crystal	case	functional	remark	result
Ga vacancy with added H near the interface of amorphous SiO2 on amorphous InGaZnO4 (model 2)	distance from interface 1 into the amorphous InGaZnO$_{4}$: 2.4 Å	HSE06	one site in one model; the defect moves or rebonds away from this site	total spin moment in charge state +1 1 Bohr magnetons; distance from the H atom to its nearest bonded neighbor, O, in the +1 charge state 0.991 Å; IAO-based partial atomic charge on H at total charge +1 0.38 e; peak single-atom spin from Hirshfeld population analysis, on O, in the +1 charge state 0.49 Bohr magnetons
Te-substitutional N in freestanding ML GaTe	-	HSE06	such sites, shapes and spins missed their lab check	total magnetic moment (spin only) in charge state -1 0.0 Bohr magnetons; shortest N–Ga bond length, charge state -1 1.91 Å; N Bader charge, charge state -1 -1.56 e
O vacancy near the interface of Hf$_{0.5}$Zr$_{0.5}$O$_{2}$/SiO$_{2}$ on Si(001)	0.1 Å into the amorphous SiO2 from interface 3, the second interface of SiO2 with Hf0.5Zr0.5O2, at a site bonded to 2 Hf + 1 Zr	HSE06	one site in one model	total spin moment in charge state +1 1 Bohr magnetons; shortest distance between neighboring atoms across the vacancy, Hf-Zr, charge state +1 3.22 Å; peak single-atom spin from Hirshfeld population analysis, on Hf, in the +1 charge state 0.49 Bohr magnetons
Si(001)/Si$_{4}$O$_{5}$N$_{2}$ interface	Si dangling bond (backed by three Si, a model of the Pb1 centre) with added F near the interface, in the silicon, 1.1 Å away from interface 2	HSE06	one site in one model	total spin moment in charge state 0 0.00 Bohr magnetons; distance from the F atom to its nearest bonded neighbor, Si, in the 0 charge state 1.605 Å; IAO-based partial atomic charge on F at total charge 0 -0.53 e
missing O atom near the interface of amorphous HfO$_{2}$ with amorphous Al$_{2}$O$_{3}$	d = 3.1 Å from interface 2 into a-Al$_{2}$O$_{3}$, local coordination 3 × Al	HSE06	one site in one model; the defect moves or rebonds away from this site	total spin moment in charge state +2 0.00 Bohr magnetons; d$_{min}$(Al–Al) across the vacancy, q = +2 3.05 Å
near-interface O vacancy with added NH, for a-HfO$_{2}$ on a-In$_{3}$GaZn$_{2}$O$_{8}$	distance from interface 1 into the amorphous In$_{3}$GaZn$_{2}$O$_{8}$: 0.5 Å	HSE06	one site in one model	total spin moment in charge state 0 0.00 Bohr magnetons
near-interface Si dangling bond with two C and one N back-bonds at nitrided SiO₂ on 4H-SiC(112̄0)	4H-SiC side, 0.7 Å from interface no. 2	HSE06	one site in one model	total spin moment in charge state -1 0.00 Bohr magnetons; distance from the Si atom to its nearest bonded neighbor, N, in the -1 charge state 1.888 Å; IAO-based partial atomic charge on Si at total charge -1 0.38 e
hydrogen adatom on a free-standing trigonal-prismatic (2H) WSe$_{2}$ monolayer	-	HSE06	the same atoms are lower as another defect; such sites, shapes and spins missed their lab check	total magnetic moment (spin only) in charge state +1 0.0 Bohr magnetons; shortest H–W bond length, charge state +1 1.75 Å; h_H above the outer atomic plane (q = +1) 0.14 Å; H Bader charge, charge state +1 -0.07 e; total magnetic moment (spin only) in charge state 0 1 Bohr magnetons; shortest H–Se bond length, charge state 0 1.56 Å
missing O atom near the interface of amorphous HfO$_{2}$ with amorphous InGa$_{3}$Zn$_{2}$O$_{8}$	distance to interface 2 = 1.7 Å, in a-InGa$_{3}$Zn$_{2}$O$_{8}$, nearest neighbors 2 × Ga, 1 × In, 1 × Zn	HSE06	one site in one model	total spin moment in charge state +2 0.00 Bohr magnetons; shortest distance between neighboring atoms across the vacancy, Ga-In, charge state +2 3.23 Å
H_i near the a-HfO$_{2}$/a-SiO$_{2}$ interface	distance to interface 2 = 0.5 Å, in a-SiO$_{2}$, CN(O) = 1 at q = +1, CN(Si) = 1 at q = -1	HSE06	one site in one model; the H stays a proton, with its electrons on the stack's own atoms	total spin moment in charge state 0 1 Bohr magnetons; distance from the H atom to its nearest bonded neighbor, O, in the 0 charge state 0.988 Å; IAO-based partial atomic charge on H at total charge 0 0.39 e; peak single-atom spin from Hirshfeld population analysis, on Hf, in the 0 charge state 0.37 Bohr magnetons
single Al interstitial in amorphous SiOₓ, x = 1.5	charge state 0, averaged over cells	r²SCAN	the glass is a bond-switching model	total magnetization at the diffusion saddle point 1 Bohr magnetons; minimum Al–neighbour separation at the saddle point of the migration path 2.17 Å; host strain energy at the saddle point of the hop 0.72 eV
interstitial H near the interface of SiO2 on Si(111)	2.5 Å into the Si from interface 2, bonded to 2 Si at charge +1, bonded to 1 Si at charge -1	HSE06	one site in one model	total spin moment in charge state 0 1 Bohr magnetons; distance from the H atom to its nearest bonded neighbor, Si, in the 0 charge state 1.672 Å; IAO-based partial atomic charge on H at total charge 0 -0.09 e; peak single-atom spin from Hirshfeld population analysis, on Si, in the 0 charge state 0.30 Bohr magnetons
vacant O site with 2 N occupying 2 adjacent O sites, near the amorphous Al$_{2}$O$_{3}$/amorphous InGaZnO$_{4}$ interface	distance from interface 2 into the amorphous Al$_{2}$O$_{3}$: 0.4 Å	HSE06	one site in one model; the defect moves or rebonds away from this site	total spin moment in charge state +1 1 Bohr magnetons; peak single-atom spin from Hirshfeld population analysis, on N, in the +1 charge state 0.76 Bohr magnetons
V_N near the Al$_{0.25}$Ga$_{0.75}$N/GaN(0001) interface, with the Al$_{0.25}$Ga$_{0.75}$N pseudomorphic	1.6 Å into the Al0.25Ga0.75N from interface 2, the N face, (000-1), of GaN against Al0.25Ga0.75N, at a site bonded to 1 Al + 3 Ga	HSE06	one site in one model	total spin moment in charge state +3 0.00 Bohr magnetons; d$_{min}$(Ga–Ga) across the vacancy, q = +3 3.91 Å
Y_ad on free-standing ML h-BN	-	HSE06	such sites, shapes and spins missed their lab check	total magnetic moment (spin only) in charge state 0 1 Bohr magnetons; shortest Y–B bond length, charge state 0 2.64 Å; Y Bader charge, charge state 0 0.36 e; total magnetic moment (spin only) in charge state -1 2 Bohr magnetons; shortest Y–N bond length, charge state -1 2.50 Å; Y Bader charge, charge state -1 0.11 e
substitutional Zn on the Sn site in a freestanding puckered SnS monolayer	-	HSE06	such sites, shapes and spins missed their lab check	total magnetic moment (spin only) in charge state 0 0.0 Bohr magnetons; shortest Zn–S bond length, charge state 0 2.26 Å; Zn Bader charge, charge state 0 0.94 e; total magnetic moment (spin only) in charge state -1 1 Bohr magnetons; shortest Zn–S bond length, charge state -1 2.34 Å; Zn Bader charge, charge state -1 0.96 e
a Si dangling bond (backed by two Si and one O) with P in place of the Si near the interface of La-doped HfO2/SiO2 on Si(001)	0.4 Å into the Si from interface 4, the lower (001) face of Si against SiO2	HSE06	one site in one model	total spin moment in charge state -2 0.00 Bohr magnetons; distance from the P atom to its nearest bonded neighbor, Si, in the -2 charge state 2.213 Å; IAO-based partial atomic charge on P at total charge -2 -0.46 e
Si dangling bond (backed by one Ge, one O and one Si) with added CH3 near the interface of HfO2/SiO2 on Si0.75Ge0.25(001) strained to Si	0.6 Å deep in Si$_{0.75}$Ge$_{0.25}$, from interface 1 at its top (001) face bordering SiO$_{2}$	HSE06	one site in one model	total spin moment in charge state 0 0.00 Bohr magnetons
one S atom on free-standing pristine hexagonal bilayer SiO2	where it lands	RPBE-D3(0) on r2SCAN+rVV10 geometries	-	total magnetization 2 Bohr magnetons
Pt-substitutional Rh in freestanding ML 1T-PtS$_{2}$	-	HSE06	the spin is unsure; such sites, shapes and spins missed their lab check	total magnetic moment (spin only) in charge state +1 2 Bohr magnetons
Sb on In's site in free-standing monolayer InSe	-	HSE06	such sites, shapes and spins missed their lab check	total magnetic moment (spin only) in charge state -2 0.0 Bohr magnetons; shortest Sb–Se bond length, charge state -2 2.63 Å; Sb Bader charge, charge state -2 -0.02 e
V_O near the Al$_{2}$O$_{3}$/GaN(0001) interface	3.6 Å into amorphous Al$_{2}$O$_{3}$ from interface 1 (Ga face, (0001), of GaN), site bonded to 3 Al	HSE06	one site in one model	total spin moment in charge state +1 1 Bohr magnetons; d$_{min}$(Al–Al) across the vacancy, q = +1 3.39 Å; peak single-atom spin from Hirshfeld population analysis, on Al, in the +1 charge state 0.38 Bohr magnetons
missing O atom near the interface of amorphous Al$_{2}$O$_{3}$ with amorphous InGaZn$_{4}$O$_{7}$	z = 1.4 Å into a-InGaZn$_{4}$O$_{7}$ (z = 0 at interface 2), bonding neighbors: 2 In, 2 Zn	HSE06	one site in one model	total spin moment in charge state +2 0.00 Bohr magnetons; d$_{min}$(In–In) across the vacancy, q = +2 3.26 Å
near-interfacial V_O defect with one N atom added, a-HfO$_{2}$ on a-In$_{2}$O$_{3}$	distance from interface 1 into the amorphous In$_{2}$O$_{3}$: 1.3 Å	HSE06	one site in one model	total spin moment in charge state +1 0.00 Bohr magnetons; distance from the N atom to its nearest bonded neighbor, O, in the +1 charge state 1.53 Å; IAO-based partial atomic charge on N at total charge +1 -0.60 e
N dangling bond (backed by two Si) near the interface of nitrided SiO2 on Si0.75Ge0.25(110) strained to Si	0.2 angstroms inside the Si$_{0.75}$Ge$_{0.25}$ from interface 2	HSE06	one site in one model; the defect moves or rebonds away from this site	total spin moment in charge state 0 1 Bohr magnetons; distance from the N atom to its nearest bonded neighbor, Si, in the 0 charge state 1.723 Å; IAO-based partial atomic charge on N at total charge 0 -1.07 e; peak single-atom spin from Hirshfeld population analysis, on Si, in the 0 charge state 0.50 Bohr magnetons
near-interfacial V_O defect with one H atom added, a-HfO$_{2}$ on a-InGaZnO$_{4}$	distance from interface 1 into the amorphous InGaZnO$_{4}$: 1.0 Å	HSE06	one site in one model; the passivant doesn't stay bonded at the defect	total spin moment in charge state +2 1 Bohr magnetons; distance from the H atom to its nearest bonded neighbor, O, in the +2 charge state 1.025 Å; IAO-based partial atomic charge on H at total charge +2 0.37 e; peak single-atom spin from Hirshfeld population analysis, on In, in the +2 charge state 0.34 Bohr magnetons
Al adsorbed on free-standing monolayer 1T-HfS$_{2}$	-	HSE06	a carrier spreads over the cell; such sites, shapes and spins missed their lab check	total magnetic moment (spin only) in charge state 0 1 Bohr magnetons; shortest Al–S bond length, charge state 0 2.64 Å; h_Al above the outer atomic plane (q = 0) 1.70 Å; Al Bader charge, charge state 0 0.97 e
an O vacancy near the interface of SiO2 on the polar faces of GaN	0.7 Å into the amorphous SiO2 from interface 1, the Ga face, (0001), of GaN against SiO2, at a site bonded to 2 Ga + 1 Si	HSE06	one site in one model	total spin moment in charge state +2 0.00 Bohr magnetons; d$_{min}$(Ga–Ga) across the vacancy, q = +2 3.26 Å
a vacancy of Se in free-standing monolayer 1T-HfSe2	-	HSE06	a carrier spreads over the cell; such sites, shapes and spins missed their lab check	total magnetic moment (spin only) in charge state +1 1 Bohr magnetons
interstitial H atom near the interface of a Si$_{3}$N$_{4}$ layer on Si(001)	0.3 Å into the Si from interface 2, bonded to 1 N at charge +1, bonded to 1 Si at charge -1	HSE06	one site in one model; the H stays a proton, with its electrons on the stack's own atoms	total spin moment in charge state 0 1 Bohr magnetons; distance from the H atom to its nearest bonded neighbor, N, in the 0 charge state 1.014 Å; IAO-based partial atomic charge on H at total charge 0 0.30 e; peak single-atom spin from Hirshfeld population analysis, on Si, in the 0 charge state 0.44 Bohr magnetons
S-substitutional F in freestanding ML 1T-ZrS$_{2}$	-	HSE06	a carrier spreads over the cell; such sites, shapes and spins missed their lab check	total magnetic moment (spin only) in charge state 0 1 Bohr magnetons; shortest F–Zr bond length, charge state 0 2.32 Å; F Bader charge, charge state 0 -0.84 e
V_Si near the interface of Si$_{0.75}$Ge$_{0.25}$ grown pseudomorphically on Si(001)	7.5 Å deep on the Si side of interface 1, 4 Si bonds at the site	HSE06	one site in one model	total spin moment in charge state -2 0.00 Bohr magnetons; d$_{min}$(Si–Si) across the vacancy, q = -2 2.63 Å